Simulation summary

Q: What does PBEsol give for ZrS (zirconium monosulfide) [P4/nmm, tetragonal] (-0.8% biaxial strain parallel to (110))?
A: The density of states within about 0.2 eV of the Fermi level is 0.648 states/eV per atom, the energy relative to the unstrained cell is 2.437 meV/atom and the mean in-plane stress, positive in tension is -2.959 GPa.

Q: What does PBEsol give for BeCdZn2Te4 [R3m] (remark: without LO-TO splitting)?
A: The top optical phonon is 468 cm⁻¹.

Q: What does vdW-DF3-opt2 give for intermetallic BaSrZnAl [R3m, rhombohedral]?
A: The density of states within about 0.2 eV of the Fermi level is 1.130 states/eV per atom and the mean Fermi velocity is 2.258 10⁵ m/s.

Task: estimate the rVV10 result for the lead tin bromide Pb₂SnBr₆ [R3̄m, rhombohedral] (at 1 GPa).
Answer: lowest optical phonon at the zone centre (negative if imaginary) 20.45 cm⁻¹

Q: What does r²SCAN+rVV10 give for Cr₃Si (trichromium silicide) [Pm3̄n, cubic]?
A: The density of states within about 0.2 eV of the Fermi level is 0.644 states/eV per atom.

Q: What does LDA give for MnHgS2 [Pmc21] (remark: not the ground state; doubtful: it includes the strain energy of another functional's geometry)?
A: The energy of formation is -0.2 eV per atom.

Q: What does BEEF-vdW give for intermetallic Ag₁₀PtAu [Fmmm, orthorhombic]?
A: The volume is 18 Å³ per atom.

Task: estimate the MS2 result for Sn₂GeSiO₈ [Cmm2, orthorhombic].
Answer: calculated band gap 2.0 eV

Task: estimate the r2SCAN result for Li₄SO₃H₄ [Pm, monoclinic] (remark: doubtful: the cell and its end members may not have kept one structure).
Answer: energy of mixing from LiOH and LiSH in the Ama2 structure 37.89 meV/atom

Q: What does PBEsol on HSE06 bands + SOC give for the scandium indium aluminum nitride Sc₂InAlN₄ [C2/m, monoclinic]?
A: The electron mobility at 300 K (mean over directions) is 144.8 cm²/(V s), the electron mobility at 300 K (along the stress) is 131.3 cm²/(V s), the electron mobility at 300 K (across the stress, on average) is 151.6 cm²/(V s) and the hole mobility at 300 K (along the stress) is 152.1 cm²/(V s).

Q: What does rVV10 give for TaNbPt2S6Se2 [Cm] (remark: without LO-TO splitting)?
A: The top optical phonon is 386 cm⁻¹.

Task: estimate the MGGAC result for SrAg₂GeS₄ [I222, orthorhombic].
Answer: mean electron mass 0.50 electron masses

Q: What does PBEsol give for TiSi3O8 [Pmmm]?
A: The calculated band gap is 1.1 eV.

When ZnTe (F-43m) is measured, the static permittivity is 9.7 (cubic, 298 K).
Task: estimate the PBEsol result for ZnTe (zinc telluride) (remark: doubtful).
Answer: static permittivity 11

Q: What does HSE06 give for Ti3Pb [Cmcm] (remark: without LO-TO splitting)?
A: The top optical phonon is 284 cm⁻¹.

Q: What does r²SCAN+D3(BJ) give for the potassium scandium selenide KScSe₂ [P3̄m1, trigonal]?
A: The energy of formation is -1.9 eV per atom.

Q: What does PET-OMat-S (machine-learned potential) give for ZrTaW2Ge2 [P4mm] (on the lattice of ZrTaV2Ge2) (remark: without LO-TO splitting)?
A: The top optical phonon is 290 cm⁻¹.

Q: What does LDA give for Ni4In5Sn3 [P-43m]?
A: The volume is 19 Å³ per atom.

Task: estimate the HSE06 result for Cu2AgZn [P4/mmm] (remark: doubtful: it relaxed to a cell whose proportions differ from the given one's by over 8%).
Answer: calculated band gap 0.0 eV

Q: What does SCAN give for Ba₂Ca₄P₂SbAs [I4mm, tetragonal]?
A: The hole mass (harmonic mean over directions) is 1.787 m_e and the energy of mixing from BaCa2PSb and BaCa2PAs in the P4mm structure is 1.399 meV/atom.

Task: estimate the PBEsol result for CuPt-ordered GaAlAs₂.
Answer: energy of formation -0.4 eV per atom

Q: What does r2SCAN give for the magnesium cadmium telluride MgCdTe₂ [P4̄m2, tetragonal] ((001) biaxial strain, ε∥ = +3%, ε⊥ = 0)?
A: The energy relative to the unstrained cell is 14.76 meV/atom and the mean in-plane stress, positive in tension is 2.244 GPa.

Q: What does r2SCAN give for W2NiAl3 [R-3m] (on the lattice of Ta2NiAl3)?
A: The mean distance to the nearest neighbour is 2.571 Å and the mean distance from the W site to its 16 nearest neighbours is 2.958 Å.

Q: What does r2SCAN give for the scandium titanium tin nitride ScTiSnN [P6₃mc, hexagonal]?
A: The resistivity at 300 K is 20 μΩ cm.